Computed values

PBEsol gives neutral V_{O} (next to 1 Ni and 2 Ti) in NiO₅Ti₂ [Cmcm] (48-atom supercell, referenced to the pure elements) an E_f of 3.86 eV.